Crystal & Space group & System & Method & Largest atomic spin magnetic moment [Bohr magnetons] \\
\hline
orthorhombic TiMoCr2N4 & Pmm2 & at 4.5 GPa & HSE06 hybrid DFT & 2.826 \\